First-principles data

Crystal; Space group; Case; Method; Remark; Result
gas-phase reaction HfCp(OtBu)3 → HfCp(OtBu)2 + OtBu; -; -; a collision-limit estimate on PBE0-D3(BJ); not checked against measurements; "log10 of an upper bound on the high-pressure rate constant in s⁻¹ at 200 °C -30.1; log10 of an upper bound on the high-pressure rate constant in s⁻¹ at 300 °C -21.3; log10 of an upper bound on the high-pressure rate constant in s⁻¹ at 400 °C -15.1"
a-InGaZnO (In:Ga:Zn = 2:2:1); -; "In atom (bonded to 6 O; 3.60 Å from the defect) at interstitial H (charge +1; as a hydroxyl; nearest metals In at 2.3 Å, In at 2.6 Å, In at 2.7 Å, In at 2.7 Å and Ga at 3.0 Å)"; DFT (r2SCAN); "such values missed their lab check, which had only other elements; a learned potential made the glass; includes a lasting rearrangement of the glass"; "¹¹⁵In quadrupolar coupling constant C_Q -193 MHz; asymmetry η_Q of the quadrupole coupling tensor 0.84"
amorphous InZnO_x (In/Zn = 1/2); -; "O atom (bonded to 2 In and 2 Zn; 2.97 Å from the defect) at interstitial H (charge +1; as a hydroxyl; nearest metals Zn at 2.5 Å, Zn at 2.5 Å, In at 2.7 Å, In at 2.9 Å and Zn at 3.1 Å)"; DFT (r2SCAN); "not checked against measurements; a learned potential made the glass; includes a lasting rearrangement of the glass; without the cell's charged background, about 0.2 eV higher per unit of positive charge; with the core hole its sign may differ"; "initial-state chemical shift of the O 1s binding energy from its mean in the defect-free film -0.07 eV; O 1s binding energy shift in the initial-state approximation, relative to the same atom without the defect 0.22 eV"
low-density a-InGaZnO4 model with ρ = 5.24 g·cm⁻³; -; "O atom (neighbours Zn at 1.87 Å (which has 3 O), Zn at 1.98 Å (4 O), Zn at 2.08 Å (4 O), In at 2.20 Å (3 O); 2.55 Å from the defect) at an O vacancy (charge 0; the missing O was bonded to 3 In and 1 Zn; nearest metals In at 1.5 Å, In at 2.0 Å, Zn at 2.8 Å, In at 2.8 Å and In at 3.3 Å), broadened by 1 eV, energy scale aligned to the experimental peak of ZnO"; LAK with a full core hole on r2SCAN geometries; "not checked against measurements; a learned potential made the glass"; "X-ray absorption cross-section σ at O K-edge peak 1 of 4 0.86 Mb; X-ray absorption cross-section σ at the 2nd of 4 O K-edge peaks 0.87 Mb; O K-edge XANES peak cross-section (peak 3 of 4) 0.52 Mb; oxygen K-edge X-ray absorption cross section at peak 4 of 4 0.37 Mb"
Ti(N(CH3)2)2(HCl)(NH)Cl adsorbed on N/Ti-terminated TiN(100); -; -; optB88-vdW//rev-vdW-DF2; the same calculation in rev-vdW-DF2 missed its lab check; formation energy E_f with respect to solid titanium and gaseous CH4, NH3, HCl and H2 -3.23 eV
RuAl; Pm-3m; Ni on Ru's site, rich limits set by the pure elements or spontaneous vacancies, ignoring other compounds; DFT (r2SCAN); not checked against measurements; "dissolution energy of Ni from bulk Ni (Ru-rich) -0.27 eV; dissolution energy of Ni from bulk Ni (Al-rich) -1.69 eV"
pristine rhodium (111) substrate; -; "Cl atom (in Cl3Si; bonded to Si, and to Rh of the surface; one of 2 alike) of reacted SiCl4 (split into Cl3Si (on Rh) and Cl (on Rh)), at a coverage of 1.01/nm²"; r2SCAN+rVV10; other products may be lower; "Cl-Si bond distance 2.15 Å; Cl–Rh bond length to the surface 2.53 Å; vertical position with respect to the top non-H surface atom prior to adsorption 2.6 Å"
clean TiC(100); -; MoF6 adsorbed, at a gas pressure of 10 Pa, in a 1.21 nm² simulation cell; transition-state theory on rev-vdW-DF2//r2SCAN+rVV10; not checked against measurements; log10 of the equilibrium fractional coverage of the molecular (non-dissociated) precursor state at 250 °C, ignoring its reactions 0.0
surface step MoCl4* + Si* → MoCl3* + SiCl* on the (321) face of molybdenum; -; -; optB88-vdW//rev-vdW-DF2; "the same calculation in rev-vdW-DF2 missed its lab check; close to its periodic image, so may depend on the cell's size; a reactant or product has no intact minimum"; activation energy E_a (reference: reactants adsorbed separately) 1.43 eV
silicon-I; -; substitutional tin impurity next to an interstitial hydrogen atom, charge state +1, Cs symmetry; RPBE at r2SCAN's lattice; -; length of the H–Si bond at the defect center in a supercell of 64 lattice sites with single-k-point sampling 1.535 Å
interstitial H in amorphous In-Zn oxide (In:Zn = 5:1); -; mean over 3 sites with 3 In around the site; hybrid DFT (HSE06); "a learned potential made the glass; probably too shallow; leaves out levels buried in the valence band"; filled H KS level vs. CBM, -1 charge state -1.54 eV
electrode reaction [Mn(HO2)2(H2O)4]⁺ + e⁻ = [Mn(HO2)2(H2O)4] in aqueous solution; -; ligand, in any protonation state: peroxide; LC-ωPBE-D3(BJ)/SMD//B3LYP-D4 with no outer waters and a literature proton hydration energy; "the same calculation in ωB97M-V/SMD missed its lab check; the method's mean absolute error on like measurements is 0.44 V"; standard reduction potential vs. SHE 0.30 V